Calculated properties

Calculations on P substituting for Te (10-fold site) in Tl5Te3 (space group I4/mcm) (1 in 12) with r2SCAN yield a lattice constant a of 9.092 Å, a lattice constant c of 12.74 Å, a mean distance from the doped site to its 10 nearest neighbours of 3.439 Å and a change in volume per atom of -0.148 %.

Calculations on monoclinic Ca2PbSnO6 (space group P2_1/c) with SevenNet-0+D3(BJ) (machine-learned potential) yield a bulk modulus of 131 GPa.

With DD-r²SCANH, we obtain for a neutral Ge interstitial in SnGeSe4 (space group Pc) (36-atom cell) a computed widest gap near the Fermi level of 2.215 eV and a computed gap between filled and empty levels of 2.215 eV.

With r2SCAN, we obtain for a (11-20) slab of trigonal InCdTiCl6 (space group P312) (9.9 Å thick film) a net magnetic moment of 0.1 μB/atom.

Calculations on SnGe2SiSeS7 (space group P1) with HSE06 yield a mean distance from S to its 2 nearest neighbours of 2.259 Å.

Calculations on a Zr substitutional on Ti in tetragonal TiAl2 (space group I4_1/amd) (1-in-8 replacement) with MS1 yield a density of states within about 0.4 eV of the Fermi level of 0.411 states/eV per atom.

With PBEsol, we obtain for triclinic Ru5PtAg4Cu4 (space group P-1) a density of 11.76 g/cm³, a mean distance to the nearest neighbour of 2.611 Å, a lattice constant a of 4.656 Å, a lattice constant b of 5.423 Å, a lattice constant c of 8.580 Å and a mean distance from Pt to its 12 nearest neighbours of 2.661 Å.

With rMS-RPBEl, we obtain for a (110) slab of tetragonal MgZr3Ti2 (space group P4/mmm) (8.5 Å thick film) a work function of 3.6 eV.

Calculations on a two-dimensional crystal of triclinic SiAsS (space group P-1) (number of layers: 1) with HSE03 yield a computed smallest direct gap of 2.869 eV.

Calculations on a neutral Na-on-As antisite defect (next to 4 Li and 2 Na) in monoclinic Cs2NaLi3As2 (space group Pm) (calculated in a cell of 32 atoms) with PBEsol (remark: doubtful) yield a net spin moment of the cell of 0.249 μB and a largest spin moment on one atom of 0.021 μB.

Calculations on an As substitutional on P in tetragonal PH4I (space group P4/nmm) (1-in-8 replacement) with r²SCAN+D3(BJ) yield a lattice constant a of 6.279 Å, a lattice constant c of 4.625 Å, a mean distance from the doped site to its 4 nearest neighbours of 1.496 Å and a change in volume per atom of 0.670 %.

With PBEsol, we obtain for tetragonal Ti2MoCo (space group P4/mmm) a net magnetic moment of 0.1 μB/atom.